[r2SCAN+rVV10] monoclinic ZrIr₃Si₂ (C2/m): volume per atom = 15.3 Å³ per atom
[HSE] orthorhombic CaTi₄N₆ (Cmcm): volume per atom = 10.5 Å³ per atom
[r2SCAN+rVV10] Ruddlesden-Popper Ca₄Ti₃O₁₀: volume per atom = 11.6 Å³ per atom
[HSE] orthorhombic BeGaON (Pca2₁): volume per atom = 9.1 Å³ per atom